DFT results

Within harmonic transition-state theory on r2SCAN+rVV10//rev-vdW-DF2, the formation of CH3C(CH3)OH* and H* from CH3CH(CH3)OH* on the Ru(0001) slab with EtCp preadsorbed at a surface density of 1.9 nm⁻² (surface cell area 1.59 nm²) (remark: the same calculation in rev-vdW-DF2 missed its lab check on clean surfaces' barriers; may be too fast, as any rise to the separated fragments isn't counted) is found to have a log10 of the forward rate constant in s⁻¹ (200 °C) of 2.5, a log10 of the forward rate constant in s⁻¹ (300 °C) of 4.2 and a log10 of the forward rate constant in s⁻¹ (400 °C) of 5.4.
Within harmonic transition-state theory on optB88-vdW//rev-vdW-DF2, the elementary step MoO(CH3)Cl2* + * → MoO(CH3)Cl* + Cl* on Mo(110) (remark: the same calculation in rev-vdW-DF2 missed its lab check on barriers; a bond is so stretched that an adsorbate may be little more than its pieces) is found to have a log10 of the forward rate constant in s⁻¹ (200 °C) of 11.3, a log10 of the forward rate constant in s⁻¹ (300 °C) of 11.5 and a log10 of the forward rate constant in s⁻¹ (400 °C) of 11.6.